1. silicon carbide (F-43m), substitutional V on the Si site at the Si-core 30° Shockley partial, Burgers vector 1/6⟨112⟩, line along ⟨110⟩, glide plane (111), core structure: glide set, with its core atoms paired along the line, one defect per 12.3 Å of line: HSE06 on r2SCAN geometries (remark: the same calculation in r2SCAN missed its lab check in Si) Eb to the dislocation (Eb > 0 attractive), EF at midgap, q_core = 0, q_bulk = +1 0.61 eV, defect–dislocation binding energy for q = +1, positive for attraction 0.40 eV, defect–dislocation binding energy for q = 0, positive for attraction 0.66 eV
2. boron arsenide (F-43m), gold on the boron sublattice at the As-core 90° Shockley partial dislocation, Burgers vector 1/6⟨112⟩, line along ⟨110⟩, glide plane (111), core structure: glide set, with the double-period reconstruction, one defect per 13.5 Å of line: HSE06 on r2SCAN geometries (remark: the same calculation in r2SCAN missed its lab check in Si; the core shifts or is rebuilt, so it depends on the defects' spacing; includes the potential of a charged line, which depends on the cell) defect–dislocation binding energy at EF = EV + 0.13 eV, positive for attraction 2.14 eV, defect–dislocation binding energy at EF = EV + 0.89 eV, positive for attraction 3.55 eV
3. gallium phosphide (F-43m), In_Ga at the Ga core of the 30° Shockley partial dislocation, Burgers vector 1/6⟨112⟩, line along ⟨110⟩, glide plane (111), core structure: glide set, with its core atoms paired along the line, one defect per 15.4 Å of line: HSE06 on r2SCAN geometries (remark: the same calculation in r2SCAN missed its lab check in Si) defect–dislocation binding energy at EF = EV + 0.71 eV, positive for attraction 0.24 eV, defect–dislocation binding energy at EF = EV + 1.96 eV, positive for attraction 0.23 eV
4. silicon (Fd-3m), positive (interstitial-type) Frank partial with an Au interstitial, Burgers vector 1/3⟨111⟩, line along ⟨110⟩, fault plane (111), core structure: 5/7 ring, with every atom fourfold, one defect per 15.4 Å of line: HSE06 on r2SCAN geometries (remark: the same calculation in r2SCAN missed its lab check) defect–dislocation binding energy at EF = EV + 0.19 eV, positive for attraction 1.98 eV, defect–dislocation binding energy at EF = EV + 0.8 eV, positive for attraction 2.20 eV